Calculated properties

- ordered Hg0.5Zn0.5S (space group Pmc21, orthorhombic): PET-OMat-S (machine-learned potential) formation energy -0.46 eV atom⁻¹
- In4N3P (space group P3m1, trigonal): MACE-MPA-0 (machine-learned potential) atomic volume 18.2 Å³/atom
- Ca8CdPd3 (space group P422, tetragonal): r2SCAN+D3(BJ)-ATM formation energy -0.43 eV atom⁻¹
- Al2WO6 (space group P-31m, trigonal), (0001)-plane biaxial strain: -3.6%, cell clamped out of plane: DD-r2SCANH calculated minimum direct band gap 5.301 eV
- VWS2Te2 (space group P3m1, trigonal), in the NbWS2Te2 lattice: r2SCAN+rVV10 magnetization M 0.17 μ_B/atom
- MgGa3 (space group Pm-3m): HISS+SOC (remark: doubtful) average electron speed at the Fermi level 13.77 10⁵ m/s
- YSc2InN4 (space group Pmm2), +2% biaxial strain in the (010) plane: SevenNet-0 (machine-learned potential) atomic volume 13.1 Å³/atom
- CaGa4O7 (space group C2/c, monoclinic): B1WC calculated band gap E_g 4.25 eV
- Ba2SrCl6 (space group P-62m, hexagonal): PET-OMAD-S+D3(BJ) (machine-learned potential) K_0 43 GPa
- W2SiGe (space group Cmmm): r2SCAN meta-GGA ρ 13.04 g/cm³, average nearest-neighbor distance ⟨d_NN⟩ 2.549 Å, cell parameter a 3.246 Å, unit-cell parameter b 4.595 Å, unit-cell parameter c 7.996 Å, mean bond length between the W site and its 12 nearest neighbours 2.811 Å
- Ga2GeTe (space group I-42d): r2SCAN meta-GGA electron effective mass m* 0.04 m_0
- 2H-Au: BEEF-vdW lowest Γ-point phonon frequency excluding acoustic modes (imaginary reported as negative) 39.54 cm⁻¹
- SrZn2GaSi (space group I4mm, tetragonal), [100] axis strained uniaxially by +0.8%: r2SCAN+D4 electronic DOS in a window of about ±0.2 eV centered on the Fermi energy 0.233 states/eV per atom, strain energy per atom 0.396 meV atom⁻¹, stress along the uniaxial loading direction (positive for tension) 0.887 GPa
- PdNi2Sn (space group P4/mmm): HSE06 hybrid DFT (remark: doubtful: the average over energy may be far from the value at the Fermi level itself, and can even change the other way) electronic DOS in a window of about ±0.2 eV centered on the Fermi energy 0.343 states/eV per atom
- W2RhC (space group P63/mmc, hexagonal): r2SCAN+SOC formation energy 0.04 eV atom⁻¹
- Na2LiRhH6 (space group P-3m1, trigonal), (0001)-plane biaxial strain: +1.6%, cell clamped out of plane: HSE06 hybrid DFT (remark: without LO-TO splitting) top zone-centre optical mode 1928 cm⁻¹
- Rb3ClBr2 (space group P-3m1, trigonal): DFT (PBEsol) (remark: without LO-TO splitting) top zone-centre optical mode 134 cm⁻¹
- CsMgBeCl5 (space group P1, triclinic): DFT (PBEsol) formation energy -1.79 eV atom⁻¹
- TiIrCu (space group Cmcm, orthorhombic), at p = 5 GPa: DFT (PBEsol) (remark: without LO-TO splitting) top zone-centre optical mode 299 cm⁻¹
- Pd3Ge (space group I4/mcm): r2SCAN meta-GGA formation energy -0.43 eV atom⁻¹
- Cs2ZnGeTe4 (space group I-42m, tetragonal): DFT (PBEsol) (remark: doubtful) static dielectric constant κ 10.6
- CsNaSe (space group P42/mmc, tetragonal): PET-OMat-S (machine-learned potential) lowest Γ-point phonon frequency excluding acoustic modes (imaginary reported as negative) -67.74 cm⁻¹
- N3SO2F (space group Cc, monoclinic), at p = 1 GPa: HSE06+D3(BJ) calculated minimum direct band gap 6.312 eV
- ordered Hf0.5Zr0.5STe (space group P-3m1, trigonal): LDA (VWN) calculated band gap E_g 0.00 eV